Calculated properties

a-In–Ga–Zn–O with cation ratio In:Ga:Zn = 1:3:2, O atom (bonded to 1 In, 1 Ga and 2 Zn; 3.04 Å from the defect) at an O vacancy with one H 3.9 Å away (charge -1; as H on metal; the missing O was bonded to 1 Ga and 3 Zn; the metals nearest to the vacant site are Ga at 1.6 Å, Zn at 1.6 Å, Ga at 2.0 Å, Ga at 3.2 Å and Ga at 3.3 Å) / LAK on r2SCAN geometries (remark: such values missed their lab check; a learned potential made the glass; it may ionize in a larger cell; metals trap two of the electrons, and in HSE06 such forms are almost never as stable as charge +1) / quadrupole coupling C_Q of ¹⁷O -2.70 MHz
a-In–Ga–Zn–O with cation ratio In:Ga:Zn = 2:1:3, O atom (bonded to 2 Ga and 2 Zn; 3.49 Å from the defect) at interstitial H (charge -1; as a hydroxyl; nearest metals Zn at 2.5 Å, Zn at 2.6 Å, Zn at 2.6 Å, Ga at 2.7 Å and In at 2.7 Å) / r2SCAN (remark: such values missed their lab check; a learned potential made the glass; it may ionize in a larger cell; metals trap two of the electrons, and in HSE06 such forms are almost never as stable as charge +1) / quadrupole coupling C_Q of ¹⁷O -1.23 MHz / field-gradient asymmetry η 0.70
amorphous oxide of In and Ga in the atomic ratio 1:1, O atom (bonded to 3 In; 3.82 Å from the defect) at an O vacancy (charge +2; the missing O was bonded to 3 In and 1 Ga; nearest metals In at 2.4 Å, In at 2.4 Å, Ga at 2.5 Å, In at 2.6 Å and Ga at 3.1 Å) / HSE06 on r2SCAN geometries (remark: such values missed their lab check; a learned potential made the glass; includes a lasting rearrangement of the glass) / quadrupole coupling C_Q of ¹⁷O 3.45 MHz
amorphous oxide of Ga and Zn in the atomic ratio 5:1, O atom (bonded to 3 Ga; 2.49 Å from the defect) at an O vacancy holding two H (charge 0; as two H on metals; the missing O was bonded to 3 Ga; nearest metals Ga at 1.7 Å, Ga at 1.9 Å, Ga at 2.0 Å, Ga at 3.2 Å and Zn at 3.2 Å) / r2SCAN (remark: such values missed their lab check; a learned potential made the glass; includes a lasting rearrangement of the glass) / quadrupole coupling C_Q of ¹⁷O 5.51 MHz / field-gradient asymmetry η 0.53
amorphous oxide of Ga and Zn in the atomic ratio 1:1, O atom (bonded to 1 Ga and 2 Zn; 2.84 Å from the defect) at an O vacancy holding one H (charge -1; as H on metal; the missing O was bonded to 1 Ga and 3 Zn; nearest metals Ga at 1.8 Å, Zn at 2.6 Å, Zn at 2.6 Å, Zn at 2.7 Å and Ga at 2.8 Å) / HSE06 on r2SCAN geometries (remark: such values missed their lab check; a learned potential made the glass; metals trap two of the electrons; includes a lasting rearrangement of the glass) / quadrupole coupling C_Q of ¹⁷O 3.55 MHz
a-In–Ga–Zn–O with cation ratio In:Ga:Zn = 2:3:1, O atom (bonded to 2 In and 1 Ga; 2.69 Å from the defect) at interstitial H (charge -1; as H on metal; nearest metals Ga at 1.6 Å, In at 2.0 Å, Zn at 3.0 Å, Ga at 3.1 Å and In at 3.5 Å) / LAK on r2SCAN geometries (remark: such values missed their lab check; a learned potential made the glass; usually not the lowest form at this charge; includes a lasting rearrangement of the glass) / quadrupole coupling C_Q of ¹⁷O 5.12 MHz
amorphous oxide of In and Ga in the atomic ratio 3:1, O atom (bonded to 2 In and 1 Ga; 3.95 Å from the defect) at an O vacancy (charge 0; the missing O was bonded to 3 In; nearest metals In at 1.6 Å, In at 1.8 Å, In at 2.3 Å, Ga at 3.6 Å and In at 3.8 Å) / r2SCAN (remark: such values missed their lab check; a learned potential made the glass) / quadrupole coupling C_Q of ¹⁷O 5.63 MHz / field-gradient asymmetry η 0.52
a-In–Ga–Zn–O with cation ratio In:Ga:Zn = 4:1:1, O atom (bonded to 3 In and 1 Zn; 2.61 Å from the defect) at an O vacancy holding one H (charge +1; as H on metal; the missing O was bonded to 3 In; nearest metals In at 2.1 Å, In at 2.3 Å, In at 2.5 Å, In at 3.1 Å and In at 3.2 Å) / LAK on r2SCAN geometries (remark: such values missed their lab check; a learned potential made the glass) / quadrupole coupling C_Q of ¹⁷O 1.71 MHz
amorphous oxide of In and Zn in the atomic ratio 2:1, O atom (bonded to 3 In and 1 Zn at 2.09 to 2.47 Å), melt-quench model no. 3, without defects / r2SCAN (remark: such values missed their lab check; a learned potential made the glass) / quadrupole coupling C_Q of ¹⁷O 2.02 MHz / field-gradient asymmetry η 0.25
amorphous In-Ga oxide (In:Ga = 1:5), O atom (bonded to 3 Ga; 2.57 Å from the defect) at an O vacancy with two H 4.0 and 5.8 Å away (charge +2; as one H on metal and a hydroxyl; the missing O was bonded to 3 Ga; the metals nearest to the vacant site are Ga at 2.1 Å, Ga at 2.2 Å, Ga at 2.6 Å, Ga at 2.8 Å and Ga at 3.0 Å) / LAK on r2SCAN geometries (remark: such values missed their lab check; a learned potential made the glass; includes a lasting rearrangement of the glass) / quadrupole coupling C_Q of ¹⁷O 4.97 MHz
amorphous oxide of In and Ga in the atomic ratio 1:2, O atom (bonded to 3 Ga; 2.89 Å from the defect) at an O vacancy holding one H (charge -1; as H on metal; the missing O was bonded to 2 In and 2 Ga; nearest metals In at 1.8 Å, Ga at 2.0 Å, In at 2.1 Å, Ga at 2.5 Å and Ga at 3.7 Å) / HSE06 on r2SCAN geometries (remark: such values missed their lab check; a learned potential made the glass; metals trap two of the electrons, and in HSE06 such forms are almost never as stable as charge +1) / quadrupole coupling C_Q of ¹⁷O 5.33 MHz
a-In–Ga–Zn–O with cation ratio In:Ga:Zn = 1:4:1, O atom (bonded to 3 Ga at 1.83 to 1.97 Å), melt-quench model no. 6, without defects / r2SCAN (remark: such values missed their lab check; a learned potential made the glass) / quadrupole coupling C_Q of ¹⁷O 5.82 MHz / field-gradient asymmetry η 0.43